DFT results

When a polar o-phase (Pca21) Hf₀.₅Zr₀.₅O₂ (111) film with 3 layers of metal ions and vacuum on both sides (polar axis c, Hf and Zr in alternate planes, bare) is calculated with PBEsol on r²SCAN+rVV10 geometries (remark: not checked against measurements; includes the effect of the field from its faces' net charge), the surface excess energy per unit area relative to the parent crystal, averaged over both sides is 1.284 J/m2 and the energy with respect to the bulk monoclinic (P21/c) phase is 661.3 meV per cation.

We ran r²SCAN+rVV10 on a polar o-phase (Pca21) ZrO₂ (011) film with 8 layers of metal ions and vacuum on both sides (polar axis c, with 4 H2O taken up on each face per 38 Å² cell) (remark: not checked against measurements; includes the effect of the field from its faces' net charge) and found that its surface excess energy per unit area relative to the parent crystal and gaseous H₂O at 0 K, averaged over both sides is -0.324 J/m2 and its formation energy relative to monoclinic P21/c bulk and gas-phase H₂O at 0 K is -60.9 meV per cation.